DFT results

crystal, symmetry, method, formation energy [eV atom⁻¹]
Ir2NiGa, P4/mmm, OFR2, -0.2
Hf3S3SeTe2, No. 157, HSE06+D3(BJ), -1.5